Calculated properties

[r2SCAN meta-GGA] SrMnRuAs2 (space group #119) (remark: metallic, and in good metals electrons carry most of the heat): bulk over shear modulus = 2.19, longitudinal sound speed = 4.26 km/s, transverse sound speed = 2.27 km/s, mean sound speed = 2.54 km/s, Debye temperature = 278 K, minimum lattice thermal conductivity = 0.66 W/(m K)
[r2SCAN meta-GGA] BaPtSn2 (space group #63) (remark: metallic, and in good metals electrons carry most of the heat): bulk over shear modulus = 2.73, longitudinal sound speed = 3.19 km/s, transverse sound speed = 1.58 km/s, mean sound speed = 1.77 km/s, Debye temperature = 175 K, minimum lattice thermal conductivity = 0.39 W/(m K)
[r2SCAN meta-GGA] Zr5Sb3S (space group P63/mcm) (remark: metallic, and in good metals electrons carry most of the heat): bulk over shear modulus = 2.12, longitudinal sound speed = 5.16 km/s, transverse sound speed = 2.78 km/s, mean sound speed = 3.10 km/s, Debye temperature = 334 K, minimum lattice thermal conductivity = 0.78 W/(m K)
[r2SCAN meta-GGA] CsPrP4O12 (space group #4): bulk over shear modulus = 1.76, longitudinal sound speed = 5.06 km/s, transverse sound speed = 2.87 km/s, mean sound speed = 3.20 km/s, Debye temperature = 376 K, minimum lattice thermal conductivity = 0.94 W/(m K)
[r2SCAN meta-GGA] BaPbTeO6 (space group P312): bulk over shear modulus = 2.45, longitudinal sound speed = 4.54 km/s, transverse sound speed = 2.34 km/s, mean sound speed = 2.62 km/s, Debye temperature = 305 K, minimum lattice thermal conductivity = 0.79 W/(m K)
[r2SCAN meta-GGA] CoRh (space group #123) (remark: metallic, and in good metals electrons carry most of the heat): bulk over shear modulus = 2.36, longitudinal sound speed = 5.77 km/s, transverse sound speed = 3.00 km/s, mean sound speed = 3.36 km/s, Debye temperature = 428 K, minimum lattice thermal conductivity = 1.2 W/(m K)
[r2SCAN meta-GGA] Y3ZrNi8 (space group #160) (remark: metallic, and in good metals electrons carry most of the heat): bulk over shear modulus = 2.34, longitudinal sound speed = 5.31 km/s, transverse sound speed = 2.77 km/s, mean sound speed = 3.10 km/s, Debye temperature = 377 K, minimum lattice thermal conductivity = 1.0 W/(m K)
[r²SCAN+rVV10] C2H3N (space group Cmc21): bulk over shear modulus = 1.62, longitudinal sound speed = 4.34 km/s, transverse sound speed = 2.52 km/s, mean sound speed = 2.80 km/s, Debye temperature = 395 K, minimum lattice thermal conductivity = 1.2 W/(m K)
[r2SCAN meta-GGA] Mn2Rh4GaGe (space group R-3m) (remark: metallic, and in good metals electrons carry most of the heat): bulk over shear modulus = 2.11, longitudinal sound speed = 5.77 km/s, transverse sound speed = 3.11 km/s, mean sound speed = 3.47 km/s, Debye temperature = 432 K, minimum lattice thermal conductivity = 1.2 W/(m K)
[r2SCAN meta-GGA] K2Pt(CN)4Cl2 (space group #14): bulk over shear modulus = 1.91, longitudinal sound speed = 2.91 km/s, transverse sound speed = 1.62 km/s, mean sound speed = 1.80 km/s, Debye temperature = 197 K, minimum lattice thermal conductivity = 0.46 W/(m K)
[r2SCAN meta-GGA] CuAu6Zn (space group #123) (remark: metallic, and in good metals electrons carry most of the heat): bulk over shear modulus = 7.41, longitudinal sound speed = 3.29 km/s, transverse sound speed = 1.11 km/s, mean sound speed = 1.26 km/s, Debye temperature = 148 K, minimum lattice thermal conductivity = 0.48 W/(m K)
[r²SCAN+rVV10] C4H16N2O8S2Zn (space group #12): bulk over shear modulus = 3.12, longitudinal sound speed = 3.87 km/s, transverse sound speed = 1.84 km/s, mean sound speed = 2.07 km/s, Debye temperature = 294 K, minimum lattice thermal conductivity = 0.96 W/(m K)
[r2SCAN meta-GGA] ZrAu2Zn (space group #225) (remark: metallic, and in good metals electrons carry most of the heat): bulk over shear modulus = 6.79, longitudinal sound speed = 3.68 km/s, transverse sound speed = 1.29 km/s, mean sound speed = 1.47 km/s, Debye temperature = 167 K, minimum lattice thermal conductivity = 0.51 W/(m K)
[r2SCAN meta-GGA] Pd6Cu5Ge (space group #65) (remark: metallic, and in good metals electrons carry most of the heat): bulk over shear modulus = 4.15, longitudinal sound speed = 4.65 km/s, transverse sound speed = 1.99 km/s, mean sound speed = 2.24 km/s, Debye temperature = 282 K, minimum lattice thermal conductivity = 0.85 W/(m K)
[r2SCAN meta-GGA] Lu2MgGe2 (space group #127) (remark: metallic, and in good metals electrons carry most of the heat): bulk over shear modulus = 1.26, longitudinal sound speed = 4.56 km/s, transverse sound speed = 2.83 km/s, mean sound speed = 3.12 km/s, Debye temperature = 337 K, minimum lattice thermal conductivity = 0.75 W/(m K)
[r2SCAN meta-GGA] CaPdO3 (space group Cmcm): bulk over shear modulus = 1.95, longitudinal sound speed = 6.86 km/s, transverse sound speed = 3.78 km/s, mean sound speed = 4.22 km/s, Debye temperature = 561 K, minimum lattice thermal conductivity = 1.6 W/(m K)
[r2SCAN meta-GGA] PdAuSi (space group #216) (remark: metallic, and in good metals electrons carry most of the heat): bulk over shear modulus = 4.48, longitudinal sound speed = 4.26 km/s, transverse sound speed = 1.77 km/s, mean sound speed = 2.00 km/s, Debye temperature = 234 K, minimum lattice thermal conductivity = 0.67 W/(m K)
[r2SCAN meta-GGA] VPt6Ag (space group P4/mmm) (remark: metallic, and in good metals electrons carry most of the heat): bulk over shear modulus = 2.85, longitudinal sound speed = 4.37 km/s, transverse sound speed = 2.14 km/s, mean sound speed = 2.40 km/s, Debye temperature = 289 K, minimum lattice thermal conductivity = 0.79 W/(m K)
[r2SCAN meta-GGA] Sr2Cu4Ge3Sb (space group P-4m2) (remark: metallic, and in good metals electrons carry most of the heat): bulk over shear modulus = 2.12, longitudinal sound speed = 4.35 km/s, transverse sound speed = 2.34 km/s, mean sound speed = 2.61 km/s, Debye temperature = 289 K, minimum lattice thermal conductivity = 0.70 W/(m K)
[r2SCAN meta-GGA] YIr4Zn8 (space group #139) (remark: metallic, and in good metals electrons carry most of the heat): bulk over shear modulus = 2.25, longitudinal sound speed = 4.51 km/s, transverse sound speed = 2.38 km/s, mean sound speed = 2.66 km/s, Debye temperature = 318 K, minimum lattice thermal conductivity = 0.83 W/(m K)
[r²SCAN+rVV10] C18H16Cl2N2O10 (space group P-1): bulk over shear modulus = 2.18, longitudinal sound speed = 3.57 km/s, transverse sound speed = 1.90 km/s, mean sound speed = 2.13 km/s, Debye temperature = 295 K, minimum lattice thermal conductivity = 0.89 W/(m K)
[r2SCAN meta-GGA] Ca5Al2N4 (space group Cmce): bulk over shear modulus = 1.42, longitudinal sound speed = 7.41 km/s, transverse sound speed = 4.46 km/s, mean sound speed = 4.93 km/s, Debye temperature = 564 K, minimum lattice thermal conductivity = 1.3 W/(m K)
[r2SCAN meta-GGA] Zr3Sb (space group I-4) (remark: metallic, and in good metals electrons carry most of the heat): bulk over shear modulus = 2.11, longitudinal sound speed = 5.04 km/s, transverse sound speed = 2.72 km/s, mean sound speed = 3.03 km/s, Debye temperature = 317 K, minimum lattice thermal conductivity = 0.72 W/(m K)
[r2SCAN meta-GGA] Ta4GeP (space group #124) (remark: metallic, and in good metals electrons carry most of the heat): bulk over shear modulus = 2.17, longitudinal sound speed = 5.05 km/s, transverse sound speed = 2.70 km/s, mean sound speed = 3.01 km/s, Debye temperature = 356 K, minimum lattice thermal conductivity = 0.91 W/(m K)
[r2SCAN meta-GGA] ZrCrFe (space group #38) (remark: metallic, and in good metals electrons carry most of the heat): bulk over shear modulus = 1.76, longitudinal sound speed = 5.09 km/s, transverse sound speed = 2.90 km/s, mean sound speed = 3.22 km/s, Debye temperature = 383 K, minimum lattice thermal conductivity = 0.97 W/(m K)
[r2SCAN meta-GGA] WMn2Ni9 (space group #123) (remark: metallic, and in good metals electrons carry most of the heat): bulk over shear modulus = 1.96, longitudinal sound speed = 5.91 km/s, transverse sound speed = 3.25 km/s, mean sound speed = 3.63 km/s, Debye temperature = 480 K, minimum lattice thermal conductivity = 1.4 W/(m K)
[r2SCAN meta-GGA] NbVMnNi9 (space group #160) (remark: metallic, and in good metals electrons carry most of the heat): bulk over shear modulus = 2.32, longitudinal sound speed = 6.23 km/s, transverse sound speed = 3.26 km/s, mean sound speed = 3.64 km/s, Debye temperature = 482 K, minimum lattice thermal conductivity = 1.4 W/(m K)
[r²SCAN+U] MgFe4(PO4)4 (space group #2): bulk over shear modulus = 2.13, longitudinal sound speed = 4.89 km/s, transverse sound speed = 2.63 km/s, mean sound speed = 2.94 km/s, Debye temperature = 367 K, minimum lattice thermal conductivity = 0.99 W/(m K)
[r2SCAN meta-GGA] Ag7Zn2Ga2 (space group #44) (remark: metallic, and in good metals electrons carry most of the heat): bulk over shear modulus = 4.72, longitudinal sound speed = 3.65 km/s, transverse sound speed = 1.49 km/s, mean sound speed = 1.68 km/s, Debye temperature = 196 K, minimum lattice thermal conductivity = 0.56 W/(m K)
[r2SCAN meta-GGA] TiPtCuIn (space group F-43m) (remark: metallic, and in good metals electrons carry most of the heat): bulk over shear modulus = 5.27, longitudinal sound speed = 4.30 km/s, transverse sound speed = 1.67 km/s, mean sound speed = 1.90 km/s, Debye temperature = 225 K, minimum lattice thermal conductivity = 0.68 W/(m K)
[r²SCAN+U] TiNb2O6 (space group #5) (remark: metallic, and in good metals electrons carry most of the heat): bulk over shear modulus = 2.47, longitudinal sound speed = 7.68 km/s, transverse sound speed = 3.94 km/s, mean sound speed = 4.41 km/s, Debye temperature = 586 K, minimum lattice thermal conductivity = 1.7 W/(m K)
[r2SCAN meta-GGA] Ca4NiZn3 (space group #25) (remark: metallic, and in good metals electrons carry most of the heat): bulk over shear modulus = 2.17, longitudinal sound speed = 4.14 km/s, transverse sound speed = 2.21 km/s, mean sound speed = 2.47 km/s, Debye temperature = 252 K, minimum lattice thermal conductivity = 0.56 W/(m K)